## hafnon (hafnium silicate), Pt_Hf center
DD-RSH-CAM results
nearest-neighbour Pt–O distance, charge state +2: 1.92 Å
displacement of Pt from the lattice site in charge state +2: 0.48 Å
nearest-neighbour Pt–O distance, charge state +1: 1.94 Å
displacement of Pt from the lattice site in charge state +1: 0.47 Å
nearest-neighbour Pt–O distance, charge state 0: 1.94 Å
displacement of Pt from the lattice site in charge state 0: 0.48 Å

## GaSb (F-43m) with Al on 3.12% of the Ga sites (5.5×10²⁰ cm⁻³), periodic array of neutral dopants, at the undoped r2SCAN+rVV10 lattice, no spin-orbit coupling
TASK on r2SCAN geometries results
remark: not checked against measurements
conduction band velocity normalized to the undoped band's at the level one electron per dopant would reach (corrected for the dopant array's band folding): 0.99
spectral weight of the unfolded conduction band at the hypothetical EF for n = N_dopant: 99 %
aluminum admixture in the conduction band at the level reached if each dopant gave one electron: 0.5 %
host CB weight on the substitution site before doping (at EF for one electron per dopant): 1.5 %

## one Ca adatom on free-standing graphene with an alternating N,O rim-substituted divacancy (4 substituted sites)
HSE06+rVV10 on r2SCAN+rVV10 geometries results
remark: not checked against measurements; leaving the opening costs more
activation energy for penetration of the sheet from the site where it lands: 1.64 eV

## amorphous indium gallium zinc oxide with an atomic ratio of In:Ga:Zn = 10:1:1, O atom (bonded to 3 In and 1 Zn; 3.17 Å from the defect) at interstitial H (charge -1; as a hydroxyl; nearest metals In at 2.3 Å, Zn at 2.4 Å, In at 2.5 Å, In at 2.7 Å and In at 2.9 Å)
DFT-r2SCAN results
remark: such values missed their lab check; a learned potential made the glass; it may ionize in a larger cell; metals trap two of the electrons, and in HSE06 such forms are almost never as stable as charge +1; includes a lasting rearrangement of the glass
C_Q(¹⁷O): 3.30 MHz
EFG tensor asymmetry: 0.78